DFT results

* gas-phase dissociative ionization e⁻ + GeH2(NMe3) → GeH(NMe3)⁺ + H + 2 e⁻: B2GP-PLYP-D3(BJ)//ωB97X-D3(BJ) (remark: not checked against measurements) 0 K thermochemical threshold energy 8.85 eV
* gas-phase dissociative ionization e⁻ + AlMe2(NCO) → AlMe2 + NCO⁺ + 2 e⁻: ωB97M-V//ωB97X-D3(BJ) (remark: not checked against measurements) 0 K thermochemical threshold energy 17.19 eV
* gas-phase ion-pair formation e⁻ + AlH(OSiMe3) → AlH⁺ + OSiMe3⁻ + e⁻: r²SCAN-D4//ωB97X-D3(BJ) (remark: not checked against measurements) 0 K thermochemical threshold energy 9.67 eV
* the gas-phase dissociative electron attachment e⁻ + V(O)Me2 → VMe2⁻ + O: CCSD(T)//ωB97X-D3(BJ) (remark: not checked against measurements; some of this molecule's thresholds have a large triples correction) 0 K thermochemical threshold energy 6.24 eV